Calculated properties

## alpha-PbO2 (Pbcn)
r2SCAN results
shear modulus: 46 GPa
Young's modulus: 123 GPa

## NbSeCl3 (P2/c)
r2SCAN+rVV10 results
shear modulus: 8 GPa
Young's modulus: 21 GPa

## Rb2S5 (P212121)
r2SCAN+rVV10 results
shear modulus: 8 GPa
Young's modulus: 21 GPa

## Sr24Ca7GeO32 (R3m)
r2SCAN results
shear modulus: 57 GPa
Young's modulus: 141 GPa

## potassium tantalum oxide K2Ta4O11 (R-3c)
r2SCAN results
shear modulus: 52 GPa
Young's modulus: 142 GPa

## yttrium carbide Y3C (Immm)
r2SCAN+D4 results
shear modulus: 39 GPa
Young's modulus: 95 GPa

## Zr5Sb3Se (P6_3/mcm)
r2SCAN+rVV10 results
shear modulus: 53 GPa
Young's modulus: 139 GPa

## ScPd8 intermetallic (I4/mmm)
r2SCAN+rVV10 results
shear modulus: 58 GPa
Young's modulus: 158 GPa

## tetrarooseveltite (BiAsO4)
r2SCAN results
shear modulus: 43 GPa
Young's modulus: 117 GPa

## RbBaPO4 (Pnma)
r2SCAN+rVV10 results
shear modulus: 33 GPa
Young's modulus: 86 GPa

## Sb8Se3 (R-3m)
r2SCAN+D4 results
shear modulus: 22 GPa
Young's modulus: 55 GPa

## Y3Pd2 intermetallic (R-3)
r2SCAN results
shear modulus: 9 GPa
Young's modulus: 26 GPa

## NiB12S11O54 (P1)
r2SCAN+rVV10 results
shear modulus: 38 GPa
Young's modulus: 87 GPa

## strontium aluminum germanide Sr2AlGe3 (Pnma)
r2SCAN results
shear modulus: 32 GPa
Young's modulus: 79 GPa

## Tl2ZnSiTe4 (I-42m)
r2SCAN results
shear modulus: 13 GPa
Young's modulus: 34 GPa

## PrPt5 intermetallic (P6/mmm)
r2SCAN results
shear modulus: 80 GPa
Young's modulus: 212 GPa